C5N4 in R3c, at 1.5 GPa / rVV10 / volume 12.7 Å³/atom
C3 Nb1 Ta1 W1 in Fmm2 / MACE-MPA-0 (machine-learned potential) / volume 11.1 Å³/atom
C1 Ga1 Ta1 Zr1 in P-3m1 / r²SCAN / density of states within about 0.2 eV of the Fermi level 0.285 states/eV per atom
As2 O2 Te1 in I4/mmm / HSE06 / energy of formation -0.24 eV/atom